Calculated properties

Formula & Space group & Case & Method & Remark & Result \\
\hline
the reaction N2O* → NO* + N* on Ru(0001) precovered with 1.9 (Cp) per nm² & - & 1.59 nm² cell & optB88-vdW//rev-vdW-DF2 & not checked against measurements & reaction energy relative to isolated adsorbed species, without coadsorbate interactions -2.01 eV \\
Ga2O3 & R-3c & corundum-type structure, in tension along [0001], other stresses relaxed & DFT (r2SCAN) & - & frequency of the softest non-translational phonon mode in a small supercell under 10% tensile strain (negative values denote imaginary modes) 3.18 THz \\
amorphous multicomponent oxide with In, Ga and Zn cations in a mole ratio of 2:1:3 & - & In atom (bonded to 5 O; 2.55 Å from the defect) at interstitial H (charge +1; as a hydroxyl; nearest metals In at 2.5 Å, In at 2.6 Å, Ga at 2.6 Å, Zn at 2.7 Å and In at 2.7 Å) & HSE06 on r2SCAN geometries & such values missed their lab check, which had only other elements; a learned potential made the glass & ¹¹⁵In quadrupolar coupling constant C_Q 264 MHz \\
2H-MoSe2 (P63/mmc) with Re on 4.17% of the Mo sites (6.7×10²⁰ cm⁻³) & - & bulk layered crystal, periodic array of neutral dopants, at the undoped r2SCAN+rVV10 lattice, no spin-orbit coupling & TASK on r2SCAN+rVV10 geometries & the same calculation in HSE06 missed its lab check; the sampled k-points may miss some valleys & optical effective mass of the conduction electrons 0.740 mₑ; unscreened free-carrier plasma energy 1.12 eV \\
HfSiO4 & I41/amd & As migration by the interstitial mechanism, path: the lowest for long-range travel, charge +3 & DFT (r2SCAN) & a rival form or path lies close; not checked against measurements & minimum eigenvalue of ΔPij = Pij(saddle) − ⟨Pij(ground state)⟩, averaged over orientations, P being the elastic dipole tensor (positive for expansion) -9.2 eV; ΔP2 (ΔP1 ≤ ΔP2 ≤ ΔP3), principal values of the saddle-point elastic dipole minus the orientation-averaged ground-state dipole, positive = expansive -1.2 eV; highest principal value of the activation elastic dipole tensor (saddle point minus orientation-averaged ground state, positive for expansion) 6.7 eV \\
substitutional N on an O site near the amorphous SiO2/amorphous InGaZnO4 interface & - & distance to interface 1 = 5.5 Å, in a-SiO2, Si coordination number 2 & DFT (r2SCAN) & one site in one model; one charge is only metastable; the same calculation in HSE06 missed its lab check & defect level (0/-1) above EV of a-InGaZnO4 1.96 eV \\
second transition state in the aqueous cleavage of the Si-H bond of Si(OSiH3)2(SiH3)-H (a cluster model of silicon's native oxide) by OH⁻ with N(CH3)4⁺ & - & 3 further explicit waters, etchant at 1 mol/L, its parts already together, associative path; at this point: Si-H breaks & ωB97M-V/SMD//B3LYP-D4 & - & Wiberg bond order (WBO) of the silicon–hydrogen bond to the leaving group 0.15; intrinsic atomic orbital (IAO) charge on the Si center 1.45 e; net atomic charge of the leaving H from IAO population analysis -0.43 e \\
cubic GaAs & - & Pd replacing Ga, charge 0, spin 3/2, about Td symmetry, nucleus: As with 4 Ga at 2.45 to 2.46 Å, 10.12 Å from the atom with the most spin, mean of 12 alike & PBEsol on HSE06 geometries & the ground state is unsure; the isotropic part lacks core polarization; in a test radical the isotropic part was over 25% off the all-electron value & ⁷⁵As isotropic hfcc 4.46 MHz; ⁷⁵As anisotropic hyperfine constant b (A∥ = a + 2b) 0.94 MHz \\
SiHCl3* dissociation to SiHCl2* + Cl* on the (112) face of Si-terminated tetragonal WSi2 carrying 9.6 CO per nm² & - & supercell area of 1.24 nm² & harmonic transition-state theory on rev-vdW-DF2 & this method missed its lab check on clean surfaces' barriers; the layer has a lower arrangement that the search missed; the surface itself rearranges; counts from the reactant's rearranged layer; the top may be too high, as its layer is in a higher form than the reactant's; the search may have missed a lower arrangement of the layer; may include a further rebuilding of the surface; the layer is metastable & log₁₀ of the reaction probability per gas-surface collision at 300 °C, without blocking by the layer -11.1 \\
RP-structured Sr4Sn3O10 & - & unstressed P21/c phase, ideal Ruddlesden-Popper setting with a ≤ b & DFT-PBEsol & not checked against measurements; the Ruddlesden-Popper cell can't hold tilts that may lower it & mean angle subtended at a shared anion by adjacent octahedral cations 157.2 degrees; max. cell-angle deviation from 90° 0.3 degrees \\
amorphous multicomponent oxide with In, Ga and Zn cations in a mole ratio of 5:1:6 & - & O atom (bonded to 3 In and 1 Zn; 3.58 Å from the defect) at interstitial H (charge -1; as a hydroxyl; nearest metals Zn at 2.4 Å, In at 2.4 Å, Zn at 2.4 Å, In at 2.5 Å and Zn at 2.9 Å) & LAK on r2SCAN geometries & such values missed their lab check; a learned potential made the glass; the structure isn't a minimum in HSE06; it may ionize in a larger cell; metals trap two of the electrons, and in HSE06 such forms are almost never as stable as charge +1 & ¹⁷O quadrupolar coupling constant C_Q 1.72 MHz \\
MoSi2 & No. 139 & Cd replacing Si, element-rich limits at μi = μi(pure element) or where a vacancy formation energy reaches zero, other compounds neglected & optB86b-vdW on r2SCAN geometries & not checked against measurements; may not be converged with the cell's size & Cd impurity formation energy in the Mo-rich limit, referenced to bulk Cd 1.82 eV; Cd impurity formation energy in the Si-rich limit, referenced to bulk Cd 2.51 eV \\
SiH3(NMe2) adsorbed on bare Au(111) & - & coverage 0.86 per nm², intact & rev-vdW-DF2 & the same calculation in r2SCAN+rVV10 missed its lab check; the real surface's reconstruction is left out & adsorption energy, defined as E(adsorbate/surface) − E(surface) − E(free adsorbate) -0.76 eV \\
hydroxyl-terminated α-Al2O3(0001) (15.3 μ-OH/nm²) & - & band of the O-H stretch of hydrogen-bonded OH bonded to two Al and Hf (2 modes per cell) at the reacting site after the step O-H* + HfBr4 → O-HfBr3* + HBr, 1.4 nm² surface cell & r2SCAN+rVV10 & such values missed their lab check in r2SCAN+rVV10; the product may have lower forms & harmonic frequency ω of the band's lowest-frequency mode 3354 1/cm; highest harmonic frequency in the band 3389 1/cm; harmonic frequency (E ⊥ surface) 3374 1/cm; IR frequency in the harmonic approximation, with the E-field along the surface 3369 1/cm \\
HfO2 & No. 29 & Mg replacing Hf neighboring F replacing O, charge 0, spin 1/2, on the O site with 3 Hf at a mean 2.10 Å, about C1 symmetry, nucleus: Mg with 6 O at 2.08 to 2.30 Å and 1 F at 2.33 Å, part of the defect, 2.1 Å from the atom with the most spin & hybrid DFT (HSE06) & this charge is never the stable one; the electron may be partly the host's own; the isotropic part lacks core polarization & isotropic hyperfine constant a(²⁵Mg) 2.87 MHz; anisotropic ²⁵Mg hyperfine coupling constant b (A∥ = a + 2b) -0.24 MHz \\
WSe2 & - & recoiling Se atom, 2H polytype, bonded to 3 W, 168-atom cell at 0 K, at r2SCAN+rVV10's lattice, kicked about 3° off [11-20], 47° from pointing at a bonded neighbour, on a line that passes 0.2 Å from the Se atom 3.3 Å ahead, one trajectory after a recoil of 29.7 eV & r2SCAN molecular dynamics & - & recoil atom displacement after 6.63 fs 0.56 angstrom; recoil atom displacement after 8 fs 0.67 angstrom; recoil atom displacement after 12.24 fs 1.00 angstrom; recoil atom displacement after 18.44 fs 1.44 angstrom; recoil atom displacement after 28.74 fs 1.93 angstrom; recoil atom displacement after 41.1 fs 2.15 angstrom \\
Ga3AlP4 & P-43m & Sb on P's site, an ordered alloy, with the pure elements as reservoirs & hybrid DFT (HSE06) & not checked against measurements & defect formation energy E^f for a mid-gap Fermi level 1.20 eV; equilibrium charge state for a mid-gap Fermi level 0.00 e; energy of formation for net charge 0 with the electron chemical potential at the VBM 1.20 eV \\
tetragonal TiSrO3 & - & Tc replacing Ti, charge +2, spin 1/2, about C1 symmetry, nucleus: O with 1 Tc at 1.97 Å, 1 Ti at 1.98 Å and 2 Sr at 2.71 to 2.75 Å, 1.97 Å from the atom with the most spin & DD-PBE0 on HSE06 geometries & some of the distortion may be the host's own & isotropic ¹⁷O hyperfine constant A_iso -1.91 MHz; ¹⁷O dipolar hyperfine coupling T (A∥ = a_iso + 2T) -9.05 MHz; CQ(¹⁷O) -2.92 MHz; spin density integrated over the atom's Voronoi cell 0.059 electrons \\
GaN(10-10) (clean surface) & - & surface Ga atom (bonded to 3 N, and to F of the adsorbate; 0.1 Å below the adsorbate-free surface's top heavy atom; Ga-N 1.83 to 1.93 Å, Ga-adsorbate F 2.04 Å) beside intact adsorbed SiF4, adsorbate coverage of 1.01 per nm² & r2SCAN on r2SCAN+rVV10 geometries & partly dissociated, with a bond stretched by over 18% & atoms-in-molecules (AIM) charge on Ga in the ground state 1.66 e; final-state Bader charge of Ga, including the core-hole charge 1.98 e \\
O diffusion along the Σ5 (001) twist grain boundary in fcc Cu & - & - & DFT (r2SCAN) & this method missed its lab check & Q ∥ [310] (incl. any defect formation) 0.25 eV; Q ∥ [-130] (incl. any defect formation) 0.24 eV; activation energy difference relative to bulk diffusion, along the easiest direction -0.35 eV; Qgb,min − Q_bulk + E_seg -1.20 eV \\
thermal ALD Co on Co(0001), pulse sequence Co(CO)3(NO) → O2 → CH3OH & - & doses: 10 Pa for 2 s then 100 Pa for 10 s then 100 Pa for 10 s, with 5 s purges & a mean-field microkinetic model on optB88-vdW//rev-vdW-DF2 (worse than guessing on published processes) & this model missed its lab check; the model has no sink for the precursor's carbon, so any that stays limits growth; unlimited, CVD-like growth from an endless supply of gas, with solid CoN (which is unstable to its elements at 300 °C, and so stands for an impure film) favoured; the precursor alone deposits more if its residues can form a compound & net Co loading per cycle at T = 300 °C 25 atoms/nm²; net Co loading per cycle at T = 400 °C 1100 atoms/nm² \\
F/Si(100)-(2×1) (two F per dimer, one on each atom) & - & one impact of a neutral 50 eV Ar atom, 0° incidence, targeted 0.1 Å from the center of the widest gap between the uppermost atoms, passing 1.89 Å from Si at −1.2 Å and 0.15 Å from Si at −2.5 Å relative to the top, 0 K slab & r2SCAN molecular dynamics & the slab is thin for this impact; one trajectory, not a mean & final Ek(remaining atoms) at t = 543 fs 2.86 eV; rise in the system's potential energy when the run ends at 543 fs 13.44 eV; energy transferred to the surrounding solid, modelled by damping, over the full 543 fs trajectory 9.80 eV \\
amorphous HfO2 on amorphous In3GaZn2O8 & - & Hf atom (bonded to 7 O at 2.05 to 2.52 Å; 4.7 Å from the defect's centre; 0.7 Å into the amorphous HfO2 from the interface) at an O vacancy with added H (charge +3; 1.1 Å into the amorphous In3GaZn2O8 from the interface) in a stack & hybrid DFT (HSE06) & one small model of the interface; includes a wider rearrangement of the stack; atoms move off their sites; the passivant doesn't stay bonded at the defect & IAO atomic charge of hafnium in the electronic ground state 1.55 e \\
wurtzite AlN & - & S replacing N neighboring C replacing N, charge +1, spin 1/2, about Cs symmetry, nucleus: Al with 3 N at 1.88 to 1.90 Å and 1 C at 1.94 Å, 1.94 Å from the atom with the most spin, mean of 2 alike & r2SCAN on HSE06 geometries & - & ²⁷Al nuclear quadrupole coupling constant (NQCC) -4.64 MHz; spin density integrated over the atom's Voronoi cell 0.001 electrons \\
monoclinic ZrO2 & P21/c & Mg on Zr's site next to Ta on Zr's site, in its lowest form at each charge & hybrid DFT (HSE06) & not checked against measurements & hydrostatic strain-induced shift in formation energy for charge state q = -1 at ΔV/V = -1.5%, with EF at the valence band maximum -62 meV; hydrostatic strain-induced shift in formation energy for charge state q = -1 at ΔV/V = +1.5%, with EF at the valence band maximum 77 meV; strain-induced shift in formation energy under -2% in-plane biaxial strain on (001), q = -1, EF = E_VBM -134 meV; strain-induced shift in formation energy under +2% in-plane biaxial strain on (001), q = -1, EF = E_VBM 117 meV; ΔE^f (q = -1, EF = Ev, σ ∥ [100], ε = -1%) 12 meV; ΔE^f (q = -1, EF = Ev, σ ∥ [100], ε = +1%) -9 meV \\
amorphous multicomponent oxide with In, Ga and Zn cations in a mole ratio of 1:3:6 & - & Zn atom (bonded to 4 O; to 5 O without the defect; 2.85 Å from the defect) at an O vacancy (charge +2; the missing O was bonded to 1 Ga and 3 Zn; nearest metals Zn at 1.7 Å, Ga at 2.3 Å, Ga at 2.6 Å, Zn at 2.8 Å and Zn at 2.8 Å) & LAK on r2SCAN geometries & such values missed their lab check; a learned potential made the glass; includes a lasting rearrangement of the glass; the sign means little, as η is near 1 & ⁶⁷Zn quadrupolar coupling constant C_Q -20.9 MHz \\
amorphous Si2N2O with 1.7 NH2, 3.4 OH and 3.4 NH per nm², after adsorbing 5.1 HF per nm² & - & 1.18 nm² cell & r2SCAN+rVV10 & a rebuilt layer, which a real surface needn't reach; from a provisional projection; one patch of a glass that a learned potential made; the starting surface has a lower form & mean ICOHP per F-Si bond, added F with 1 Si neighbors -8.84 eV; mean F-Si bond order (ICOBI) for added F bonded to 1 Si 0.65 \\
wet-etch step in which HF in water breaks the Si-O bond of the SiO2 cluster model SiF3-OSiH3 & - & associative pathway, 6 additional explicit waters, etchant concentration 1 mol/L & r2SCAN-D4/SMD//B3LYP-D4 & this method missed its lab check & relative Gibbs energy of the post-reaction complex (25 °C, separated reactants as zero) -4.8 kJ mol⁻¹ \\
near-interface H_i at the GaN(1-100)/SiO2 interface & - & 5.3 Å deep on the GaN side of interface 1, q = +1 bonds to 1 N, q = -1 bonds to 3 Ga & DFT (r2SCAN) & one site in one model; one charge is only metastable; its depth differs with its charge; the same calculation in HSE06 missed its lab check & Fermi level position above the GaN VBM where the stable charge state changes between +1 and 0 2.94 eV \\
N-site-doped GaN (P63mc, [As]/([As]+[N]) = 6.25%, N_As = 2.7×10²¹ cm⁻³) & - & periodic charge-neutral doping, pristine r2SCAN lattice constants, SOC not included & TASK on r2SCAN geometries & not checked against measurements; the valence band edge is ill-defined & calculated average second-lowest impurity-band energy in the gap above the valence-band edge 0.68 eV; calculated E_min − E_VBM of the second-lowest impurity band in the gap -0.03 eV; calculated highest energy of the second in-gap impurity band from the bottom above the top of the valence band 1.23 eV; electron occupancy of the next-to-lowest impurity band in the gap 100 %; As site projection of the second-lowest in-gap defect band 30 %; fraction on the neighbours of As of the second-lowest impurity band in the gap 25 % \\
bixbyite In2O3 & - & Sn replacing In neighboring Mg replacing In, charge +1, spin 1/2, on the In site with 6 O at a mean 2.18 Å and the In site with 6 O at a mean 2.19 Å, about C1 symmetry, nucleus: O with 1 Mg at 2.09 Å and 3 In at 2.20 to 2.25 Å, 2.55 Å from the atom with the most spin & DD-PBE0 on HSE06 geometries & - & isotropic ¹⁷O hyperfine constant A_iso -28.1 MHz; ¹⁷O dipolar hyperfine coupling T (A∥ = a_iso + 2T) -26.5 MHz; CQ(¹⁷O) -2.00 MHz; spin density integrated over the atom's Voronoi cell 0.158 electrons \\
the gas-phase oxidative addition NbHCp2 + HCl → NbH2Cp2Cl & - & - & ωB97M-V on a saddle from the learned potential OrbMol-v2 & not checked against measurements; DFT didn't confirm this saddle & relative electronic energy of the TS, triplet path, referenced to infinitely separated reactants 175.3 kJ mol⁻¹ \\